DFT results

Compound & Space group & Functional & Result \\
\hline
In$_{5}$Cl$_{9}$ & R$\bar{3}$c, rhombohedral & r2SCAN+rVV10 & minimum indium–chlorine bond distance d$_{min}$ 2.43 Å \\
Ga$_{3}$Cu$_{8}$ & C2/m, monoclinic & r2SCAN meta-GGA & minimum copper–gallium bond distance d$_{min}$ 2.55 Å \\